Computed values

crystal  space group  case  method  remark  lattice strain perpendicular to the (0001) planes [%]
GeSiO4  P321  -1% biaxial strain in the (0001) plane  r2SCAN  -  0.293
N$_{7}$NbZr$_{6}$  R-3m  ε$_{biax}$ = -1% in the (0001) plane  PBEsol  -  0.914
ScInGa2O6  R3  -0.75% biaxial strain in the (0001) plane  PBE  -  0.618
AlGaN$_{2}$  P3m1  ε$_{biax}$ = +1.5% in the (0001) plane  PBEsol  -  -0.795
CNTiW  P-3m1  ε$_{biax}$ = +1.5% in the (0001) plane  PBEsol  -  -1.075
WTaSe3Te  P3m1  -2.4% biaxial strain in the (0001) plane  rev-vdW-DF2  -  1.034
Ge$_{15}$Si  P3m1  ε$_{biax}$ = -2.4% in the (0001) plane  PBE  -  0.866
C$_{5}$Si$_{4}$Ta  P3m1  ε$_{biax}$ = -0.75% in the (0001) plane  r2SCAN  -  0.272
ClNPbZn  P3m1  ε$_{biax}$ = +3% in the (0001) plane  rev-vdW-DF2  -  -1.423
CdS$_{4}$Zn$_{3}$  P3m1  ε$_{biax}$ = +1% in the (0001) plane  PBEsol  -  -0.680
CaH2O2  P-3m1  +3% biaxial strain in the (0001) plane  PBE+D3(BJ)  -  -1.645
calcite-type AlBO$_{3}$  -  ε$_{biax}$ = +1.5% in the (0001) plane  PBEsol  -  -0.826
BiSeTeTl  R3m  ε$_{biax}$ = -3% in the (0001) plane  PBEsol  -  3.632
Ge3Si  P63mc  -2.4% biaxial strain in the (0001) plane  PBEsol  -  0.915
C$_{2}$GeTi$_{3}$  P6$_{3}$/mmc  ε$_{biax}$ = -1.5% in the (0001) plane  PBEsol  -  0.864
CNNb$_{2}$  R-3m  ε$_{biax}$ = -2.25% in the (0001) plane  PBEsol  -  2.167
Ge$_{3}$Ru$_{4}$Sn  R3  ε$_{biax}$ = +0.8% in the (0001) plane  PBEsol  -  -0.598
ordered InGa0.5Al0.5O3  R3  +2.4% biaxial strain in the (0001) plane  PBEsol  -  -2.010
WZrS3Se  P3m1  -1.2% biaxial strain in the (0001) plane  r²SCAN+D3(BJ)  -  0.411
CGe$_{2}$Si$_{2}$Sn  P3m1  ε$_{biax}$ = -1% in the (0001) plane  r2SCAN  -  0.340
Cd2AsCl  P3m1  +2.4% biaxial strain in the (0001) plane  PBE  -  -2.476
Ge$_{3}$Si$_{7}$  R3m  ε$_{biax}$ = +2% in the (0001) plane  PBEsol  -  -0.810
MgO$_{2}$Zn  P3m1  ε$_{biax}$ = +0.5% in the (0001) plane  LDA  -  -0.623
Ni4GeSi3  R3  -3% biaxial strain in the (0001) plane  PBEsol  -  3.594
GeSn  R3m  ε$_{biax}$ = -1.6% in the (0001) plane  PBEsol  -  0.952
wurtzite GaN  -  ε$_{biax}$ = +1% in the (0001) plane  PBEsol  -  -0.475
Ga$_{4}$SSe$_{2}$Te  P3m1  ε$_{biax}$ = +3% in the (0001) plane  PBE+D3(BJ)  -  -2.262
1T-PtSe2  P-3m1  +2.4% biaxial strain in the (0001) plane  PBE+D3(BJ)  -  -3.174
CoCuPd  P-3m1  ε$_{biax}$ = -1.5% in the (0001) plane  PBEsol  doubtful  1.142
Al$_{2}$AsP  R-3m  ε$_{biax}$ = +1% in the (0001) plane  PBE  -  -0.914
WMoC2  P63/mmc  +0.75% biaxial strain in the (0001) plane  PBEsol  -  -0.331
Mo6Cu7  R-3m  +2% biaxial strain in the (0001) plane  PBEsol  -  -1.454